Q: What does OFR2 give for Nb2MoAl3N6 in P3m1?
A: The electronic DOS in a window of about ±0.4 eV centered on the Fermi energy is 0.487 states/eV per atom.

Q: What does r2SCAN give for Cu4Ge4Ta5 in P-1, No. 2?
A: The electronic DOS in a window of about ±0.4 eV centered on the Fermi energy is 0.277 states/eV per atom.

Task: estimate the PBEsol result for neutral antisite Ru on the Hf sublattice (Ru(Hf)) in HfInRhRu in F-43m, No. 216 (32-atom supercell) (remark: doubtful: the average over energy may be far from the value at the Fermi level itself, and can even change the other way).
Answer: electronic DOS in a window of about ±0.4 eV centered on the Fermi energy 0.419 states/eV per atom

Q: What does BEEF-vdW give for the neutral Ga vacancy (V(Ga)) in GaMgPd2 in Fm-3m, No. 225 (32-atom supercell)?
A: The electronic DOS in a window of about ±0.4 eV centered on the Fermi energy is 0.435 states/eV per atom.

Q: What does WC give for TiO in P-62m (remark: doubtful: the average over energy may be far from the value at the Fermi level itself, and can even change the other way)?
A: The electronic DOS in a window of about ±0.4 eV centered on the Fermi energy is 0.281 states/eV per atom.

Task: estimate the BEEF-vdW result for Hf10Sb4SnV in C2, No. 5.
Answer: electronic DOS in a window of about ±0.4 eV centered on the Fermi energy 0.823 states/eV per atom

Q: What does PBEsol give for In on the Au site (In(Au)) in AuCa2Pd3Si4 in P-4m2, No. 115 (1/4 substitution)?
A: The electronic DOS in a window of about ±0.4 eV centered on the Fermi energy is 0.446 states/eV per atom.

Task: estimate the LDA result for FeGa3Mg2 in P6_3/mmc, No. 194.
Answer: electronic DOS in a window of about ±0.4 eV centered on the Fermi energy 0.636 states/eV per atom, spin polarisation in the vicinity of the Fermi level -39.09 % and largest local spin magnetic moment μ_spin 1.555 Bohr magnetons

Task: estimate the HSE06 result for Cu substituting for Co in Co3NiAs3S5 in R3 (1 in 6).
Answer: electronic DOS in a window of about ±0.4 eV centered on the Fermi energy 0.293 states/eV per atom

Q: What does r2SCAN give for ordered In0.375Al0.625P0.75Sb0.25 in Cm, No. 8?
A: The electronic DOS in a window of about ±0.4 eV centered on the Fermi energy is 0.069 states/eV per atom.

Task: estimate the TM result for Sr2MgGa3Sn4 in C222.
Answer: electronic DOS in a window of about ±0.4 eV centered on the Fermi energy 0.368 states/eV per atom

Q: What does PBEsol give for a neutral Ir vacancy (next to 2 Ir, 8 Nb and 2 Rh) in Nb4Ir3Rh in Pmmm (32-atom cell)?
A: The electronic DOS in a window of about ±0.4 eV centered on the Fermi energy is 0.841 states/eV per atom.

Q: What does optPBE-vdW give for Se on the Te site (Se(Te)) in IrLa6Te2 in P31m, No. 157 (1/6 substitution)?
A: The electronic DOS in a window of about ±0.4 eV centered on the Fermi energy is 1.090 states/eV per atom.

Q: What does HSE06 give for Ag on the Au site (Ag(Au)) (next to 9 Au and 3 Cu) in Au5Cu in P-62m, No. 189 (1/30 substitution)?
A: The electronic DOS in a window of about ±0.4 eV centered on the Fermi energy is 0.271 states/eV per atom.

Task: estimate the LDA result for Au2BInSe4 in I-4, No. 82.
Answer: electronic DOS in a window of about ±0.4 eV centered on the Fermi energy 0.174 states/eV per atom

Task: estimate the r2SCAN result for Ta substituting for Ti in D019 Ti3In in P63/mmc (1 in 18).
Answer: electronic DOS in a window of about ±0.4 eV centered on the Fermi energy 1.056 states/eV per atom

Task: estimate the HSE06 result for As on the Ge site (As(Ge)) (site 2 of 3) in Ge6Mn6Y in P6/mmm, No. 191 (x_As = 16.7%) (remark: doubtful: it relaxed to a cell whose proportions differ from the given one's by over 8%).
Answer: electronic DOS in a window of about ±0.4 eV centered on the Fermi energy 0.269 states/eV per atom, spin polarisation in the vicinity of the Fermi level 13.30 %, net spin magnetic moment per cell 23.94 Bohr magnetons and largest local spin magnetic moment μ_spin 4.190 Bohr magnetons

Task: estimate the SOGGA result for Ca2Sr5 in C2/c, No. 15.
Answer: electronic DOS in a window of about ±0.4 eV centered on the Fermi energy 1.555 states/eV per atom

Task: estimate the vdW-DF-C09 result for Au on the Ni site (Au(Ni)) in hexagonal InNi3 (1/18 substitution).
Answer: electronic DOS in a window of about ±0.4 eV centered on the Fermi energy 1.234 states/eV per atom and largest local spin magnetic moment μ_spin 0.116 Bohr magnetons

Q: What does r2SCAN give for InLaMgZn2 in I-4m2, No. 119?
A: The electronic DOS in a window of about ±0.4 eV centered on the Fermi energy is 0.499 states/eV per atom.

Q: What does HSE06 give for a neutral Ga-on-As antisite (next to 4 Ga) in Ga3BNAs3 in P1 (32-atom cell)?
A: The electronic DOS in a window of about ±0.4 eV centered on the Fermi energy is 0.091 states/eV per atom.

Q: What does PBEsol give for Ti substituting for Ta in TaNb5C3 in R3 (1 in 4)?
A: The electronic DOS in a window of about ±0.4 eV centered on the Fermi energy is 0.516 states/eV per atom.

Task: estimate the PBEsol result for Cd on the Al site (Cd(Al)) in Al2BRh6 in Fm-3m, No. 225 (1/8 substitution).
Answer: electronic DOS in a window of about ±0.4 eV centered on the Fermi energy 0.760 states/eV per atom

Task: estimate the PBEsol result for Cu on the Pd site (Cu(Pd)) (4-fold site) in Pd2Si in P31m, No. 157 (1/18 substitution).
Answer: electronic DOS in a window of about ±0.4 eV centered on the Fermi energy 0.183 states/eV per atom

Task: estimate the r2SCAN result for Ni substituting for Pt (next to 6 Pt and 6 Rh) in Rh3Pt5 in I4/mmm (1 in 20).
Answer: electronic DOS in a window of about ±0.4 eV centered on the Fermi energy 1.380 states/eV per atom, spin polarisation in the vicinity of the Fermi level -2.77 % and largest local spin magnetic moment μ_spin 1.175 Bohr magnetons

Task: estimate the r2SCAN-L result for Pb on the Mg site (Pb(Mg)) in MgSnTi2 in P4/mmm, No. 123 (x_Pb = 12.5%).
Answer: electronic DOS in a window of about ±0.4 eV centered on the Fermi energy 0.945 states/eV per atom

Task: estimate the vdW-DF-C09 result for Zn on the In site (Zn(In)) (site 4 of 4) in Ca2In9La in P4/mmm, No. 123 (1/18 substitution).
Answer: electronic DOS in a window of about ±0.4 eV centered on the Fermi energy 0.499 states/eV per atom

Q: What does mBEEF give for Ta2V3W in R-3m, No. 166?
A: The electronic DOS in a window of about ±0.4 eV centered on the Fermi energy is 0.749 states/eV per atom.

Q: What does r2SCAN+SOC give for Si on the Ge site (Si(Ge)) in C2GaGeMo4 in P-6m2, No. 187 (1/4 substitution)?
A: The electronic DOS in a window of about ±0.4 eV centered on the Fermi energy is 0.542 states/eV per atom.

Q: What does mBEEF give for IrO7Y3 in C222_1, No. 20 (remark: not the ground state)?
A: The electronic DOS in a window of about ±0.4 eV centered on the Fermi energy is 0.223 states/eV per atom, the spin polarisation in the vicinity of the Fermi level is -40.05 % and the largest local spin magnetic moment μ_spin is 1.204 Bohr magnetons.

Q: What does r2SCAN+SOC give for the neutral Hf vacancy (V(Hf)) (site 2 of 2) in BaHf4S8 in R-3m, No. 166 (26-atom supercell)?
A: The electronic DOS in a window of about ±0.4 eV centered on the Fermi energy is 0.357 states/eV per atom.

Q: What does r2SCAN give for a neutral Mn-on-Mg antisite in MgMn2Te4 in I41/amd (28-atom cell)?
A: The electronic DOS in a window of about ±0.4 eV centered on the Fermi energy is 0.383 states/eV per atom, the spin polarisation in the vicinity of the Fermi level is 97.82 %, the net spin magnetic moment per cell is 37 Bohr magnetons and the largest local spin magnetic moment μ_spin is 4.425 Bohr magnetons.